DFT results

We ran r²SCAN+rVV10 shifted to the HSE06 gap on TcSe3O4 (Pm, no. 6) and found that its direct-transition absorption onset at α = 10 × 10⁴ cm⁻¹ is 0.82 eV. When niobium incorporated on the titanium sublattice (Nb(Ti)) in Ti2Sr5N6 (C2/c, no. 15) is calculated with r²SCAN with HSE06 band edges (remark: further charges may be stable), the classical nonradiative hole-trapping barrier (defect charge 0 before capture) is 1.11 eV. When AlCu6Mn (P-6m2, no. 187) is calculated with r²SCAN + spin-orbit coupling, the magnetocrystalline anisotropy constant is 0.065 MJ/m³ and the magnetocrystalline anisotropy energy is 0.039 meV per magnetic atom. When V3CrFe2 (Cmmm) is calculated with r²SCAN + spin-orbit coupling, the Cr orbital moment for magnetization along the c axis is -0.004 μ_B and the orbital moment per Cr atom (M ∥ a) is -0.004 μ_B. We ran HSE06 + spin-orbit coupling on MgSr2P2 (Cmc21, no. 36) and found that its S_a (undoped, 900 K) is -720 μV/K, its undoped thermopower at 900 K with ∇T along b is -209 μV/K and its Seebeck tensor component S_cc at 900 K without doping is -445 μV/K. We ran DD-RSH-CAM on bismuth incorporated on the lead sublattice (Bi(Pb)) in SnPbTe2 (R3m, no. 160) (remark: further charges may be stable) and found that its (-/+) charge transition level above the VBM is 0.03 eV and its (-/+) charge transition level below the CBM is 0.39 eV. When cubic PbSe(111) grown on hexagonal ZnS(10-10) [4H polytype] is calculated with r²SCAN+rVV10 with HSE06 band edges (remark: this method missed its lab check), the CBO (PbSe relative to ZnS) is -1.52 eV. We ran r²SCAN on Np2K3O7 (C2, no. 5) and found that its V/N is 16.8 A^3/atom. When tau-manganese aluminum is calculated with r²SCAN + spin-orbit coupling, the magnetocrystalline anisotropy constant is -0.18 MJ/m³ and the magnetocrystalline anisotropy energy is -0.032 meV per magnetic atom. When MnAl (L1_0, P4/mmm) is measured, the magnetic anisotropy constant is 1.7 MJ/m³ (298 K). We ran r²SCAN with HSE06 band edges on C on N's site in Zr3O3N2 (Cm) (site 2a at 0.09 0 0.18, in the growth that favours it most) (remark: further charges may be stable) and found that its charge-state +3 formation energy (E_F at the VB maximum) is -1.82 eV and its charge-state +2 formation energy (E_F at the VB maximum) is -0.03 eV. We ran r²SCAN on NbV5Ir2 (P-4m2) and found that its size of the Ir NMR quadrupolar coupling C_Q is 13.9 MHz and its highest pure quadrupole resonance frequency of iridium is 7.99 MHz. We ran r²SCAN+rVV10 shifted to the HSE06 gap on C13H10N4O (P-1) and found that its constringence is 7.1.